Computed values

- orthorhombic ordered MgMo$_{0.75}$W$_{0.25}$N$_2$ (space group Imm2, No. 44): DFT (r2SCAN) hole mass (harmonic mean over directions) 0.410 m_e, energy of mixing from MgMoN2 and MgWN2 in the P63/mmc structure -1.772 meV/atom
- LaYO3 (space group P6/mmm), (10-11) surface, 8.1 Å film: HSE12 (remark: doubtful: it includes the strain energy of another functional's geometry) surface energy 0.74 J/m²
- tetragonal BaYAu$_2$ (space group P4/mmm, No. 123), $\mathrm{Ag_{Au}}$ center, 1 in every 16 substituted: DFT (r2SCAN) lattice constant a 3.738 Å, lattice constant c 7.741 Å, mean distance from the doped site to its 5 nearest neighbours 3.080 Å, change in volume per atom 0.294 %
- hexagonal Ta$_6$FeAl$_2$ (space group P$\bar{6}$2m, No. 189): DFT (r2SCAN) calculated band gap 0.00 eV